Calculated properties

crystal; symmetry; case; method; remark; result
BaCuAs; P63/mmc; -; vdW-DF3-opt1; -; N(E) within ~0.2 eV of E_F 0.117 states/eV per atom
Ir7Zn; Fm-3m; -; DFT-r2SCAN; doubtful; N(E) within ~0.2 eV of E_F 0.690 states/eV per atom
Y3OsZn2; P4/mmm; -; DFT (LDA); -; N(E) within ~0.2 eV of E_F 0.824 states/eV per atom
HfAgCu; I4mm; -; BEEF-vdW; -; "N(E) within ~0.2 eV of E_F 0.613 states/eV per atom; mean magnitude of the group velocity on the Fermi surface 2.704 10⁵ m/s; Voigt–Reuss–Hill shear modulus 27.98 GPa; Young's modulus E in the Hill approximation 77.75 GPa; elastic stiffness constant C11 127.5 GPa; elastic stiffness constant C12 123.5 GPa"
C54 TiSi2; Fddd; +0.8% biaxial strain in the (100) plane; r2SCAN+rVV10; -; "N(E) within ~0.2 eV of E_F 0.349 states/eV per atom; E(ε) − E(0) 1.935 meV atom⁻¹; mean in-plane stress σ_∥ (positive = tensile) 3.010 GPa"
CaGa2Si2; P-3m1; on the lattice of LaGa2Si2; DFT-HSE06; -; N(E) within ~0.2 eV of E_F 0.229 states/eV per atom
T′-lanthanum cuprate; I4/mmm; -1.5% biaxial strain in the (100) plane; r2SCAN+SOC; doubtful: the cell isn't fully relaxed; "N(E) within ~0.2 eV of E_F 0.109 states/eV per atom; E(ε) − E(0) 4.876 meV atom⁻¹; mean in-plane stress σ_∥ (positive = tensile) -3.699 GPa"
Hf3ZrIn2C2; P3m1; -; DFT-r2SCAN; -; N(E) within ~0.2 eV of E_F 0.245 states/eV per atom
La2PdZnAs2O2; P-4m2; +1.6% biaxial strain in the (110) plane; DFT-HSE06; -; "N(E) within ~0.2 eV of E_F 0.345 states/eV per atom; E(ε) − E(0) 3.809 meV atom⁻¹; mean in-plane stress σ_∥ (positive = tensile) 2.021 GPa"
SrRuP; P4/nmm; -; DFT-HSE06; -; N(E) within ~0.2 eV of E_F 0.427 states/eV per atom
gamma-CuTi-type TiAg; -; +2.4% shear strain between [100] and [001]; DFT-HSE06; -; "N(E) within ~0.2 eV of E_F 0.306 states/eV per atom; mean magnitude of the group velocity on the Fermi surface 4.261 10⁵ m/s; E(ε) − E(0) 1.850 meV atom⁻¹; shear stress component 1.397 GPa"
BaPt4Cd; F-43m; -; DFT-PBEsol; -; "N(E) within ~0.2 eV of E_F 0.741 states/eV per atom; Voigt–Reuss–Hill shear modulus 48.35 GPa; Young's modulus E in the Hill approximation 130.8 GPa; elastic stiffness constant C11 200.4 GPa; elastic stiffness constant C12 121.8 GPa; elastic stiffness constant C44 55.50 GPa"
CaMn2P2; P-3m1; -; LDA+U; -; "N(E) within ~0.2 eV of E_F 0.855 states/eV per atom; DOS spin polarization near E_F -12.12 %; maximum spin magnetic moment on a single atom 1.400 μB"
Hf4PtCo; P4/mmm; -; DFT-PBEsol; -; "N(E) within ~0.2 eV of E_F 0.750 states/eV per atom; DOS spin polarization near E_F -12.93 %; Voigt–Reuss–Hill shear modulus 58.89 GPa; Young's modulus E in the Hill approximation 156.6 GPa; elastic stiffness constant C11 243.1 GPa; elastic stiffness constant C12 105.9 GPa"
CoPdNi4; P3m1; -; SCAN+rVV10; -; "N(E) within ~0.2 eV of E_F 0.879 states/eV per atom; DOS spin polarization near E_F -64.78 %; maximum spin magnetic moment on a single atom 1.985 μB"
Ca2ZnCd3Ga2Al2; C2; +2.25% shear strain between [001] and [010]; DFT-HSE06; -; "N(E) within ~0.2 eV of E_F 0.263 states/eV per atom; E(ε) − E(0) 1.108 meV atom⁻¹; shear stress component 0.718 GPa"
Y2AlSi2; Immm; -; r2SCAN+D3(BJ)-ATM; -; N(E) within ~0.2 eV of E_F 0.442 states/eV per atom
Ba2CrO4; I4/mmm; on the lattice of Ba2MoO4; DFT-r2SCAN; -; "N(E) within ~0.2 eV of E_F 0.532 states/eV per atom; DOS spin polarization near E_F 100 %; maximum spin magnetic moment on a single atom 1.863 μB"
orthorhombic NiGe; Pnma; -; HSEsol; -; N(E) within ~0.2 eV of E_F 0.188 states/eV per atom
RuPt3; P4/mmm; -; DFT-HSE06; -; N(E) within ~0.2 eV of E_F 0.735 states/eV per atom
Ca2AlO4; I4/mmm; -; rMS-RPBEl; -; N(E) within ~0.2 eV of E_F 0.887 states/eV per atom
La2Pd3NiAl2; P3m1; -; DFT-HSE06; -; N(E) within ~0.2 eV of E_F 0.423 states/eV per atom
Lu2NS; R3m; -; BEEF-vdW; -; "N(E) within ~0.2 eV of E_F 0.412 states/eV per atom; mean magnitude of the group velocity on the Fermi surface 4.020 10⁵ m/s"
NbIr2Al; Fm-3m; -; r2SCAN+rVV10; -; "N(E) within ~0.2 eV of E_F 1.352 states/eV per atom; mean magnitude of the group velocity on the Fermi surface 2.391 10⁵ m/s"